Simulation summary

Formula & Symmetry & Case & Functional & Remark & Result \\
\hline
Y₃PdZn₃Ge₂ & P6̄2m, #189 & (101̄0) face, t_film = 11.8 Å & HSE & doubtful: it includes the strain energy of another functional's geometry & surface energy 1.42 J/m² \\
La5IrGa2 & Pbam & (010) surface, 18.1 Å film & HSE12s & - & computed band gap 0.00 eV \\